DFT results

Compound & Symmetry & Case & Functional & Remark & Result \\
\hline
loss of O⁻ from TiOBr$_2$ on gas-phase electron attachment to leave neutral TiBr$_2$ & - & - & CCSD(T)//ωB97X-D3(BJ) & not checked against measurements; some of this molecule's thresholds have a large triples correction & E$_{th}$ (thermochemical, 0 K) 5.43 eV \\
3C-CSi & F$\bar{4}$3m & $\mathrm{Co_{Si}}$ defect, global-minimum configuration found for each charge state & HSE06 & it may have changed its form; not checked against measurements & change in defect formation energy at +1% strain under uniaxial stress along [110] for charge state 0, most favorable orientation -73 meV \\
Ti-decorated bcc Mo Σ11(332)[1$\bar{1}$0] symmetric tilt GB & - & occupying Mo lattice sites, 4.3 solutes per nm² & LAK + Landauer transport & the same calculation in r2SCAN missed its lab check on pure metals' clean boundaries; the solute hardly binds there; the solute's site lies off the boundary plane; may not be converged & RA_doped − RA_clean -0.023 fΩ m²; specific resistance 0.934 fΩ m²; R̄ 51.9 %; ballistic Landauer conductance per unit area 0.5562 ×10¹⁵ S/m² \\
amorphous 2:1:2 indium-gallium-zinc oxide & - & Zn atom (neighbours O at 1.97, 2.03, 2.03 and 2.09 Å; nearest metal In at 2.90 Å; 2.15 Å from the defect) at an O vacancy (charge +2; the missing O was bonded to 1 Ga and 3 Zn; nearest metals Ga at 2.1 Å, Zn at 2.2 Å, Zn at 2.3 Å, Zn at 2.7 Å and Zn at 3.2 Å) & r2SCAN ΔSCF & not checked against measurements; a learned potential made the glass; includes a lasting rearrangement of the glass; without the cell's charged background, about 0.2 eV higher per unit of positive charge & core-electron binding energy shift ΔCEBE of Zn 2p from the Zn mean in the defect-free film 0.36 eV \\